Computed values

NaPr$_2$NbO$_6$ [P2$_1$/c] was studied in r2SCAN meta-GGA (remark: 4f moments left out), where its total magnetic moment per atom equals 0.0 μB per atom.
Within r2SCAN meta-GGA, CeMgN$_2$ [R-3m] is found to have a total magnetic moment per atom of 0.0 μB per atom.
Within r2SCAN+rVV10, Hf3InN [Pm-3m] is found to have a total magnetic moment per atom of 0.0 μB per atom.
NdMnO$_3$ [Pnma] was studied in HSE06 hybrid DFT (remark: 4f moments left out), where its total magnetic moment per atom equals 0.0 μB per atom.
Ca$_2$Ir$_2$Zn [Immm] was studied in DFT (PBEsol), where its total magnetic moment per atom equals 0.0 μB per atom.
Within r2SCAN+rVV10, Li2SrSiO4 [P3121] is found to have a total magnetic moment per atom of 0.0 μB per atom.
Ti3CrCo2 [P-3m1] was studied in r2SCAN meta-GGA, where its total magnetic moment per atom equals 0.3 μB per atom.
NpGe$_3$ [Pm-3m] was studied in r2SCAN meta-GGA, where its total magnetic moment per atom equals 0.0 μB per atom.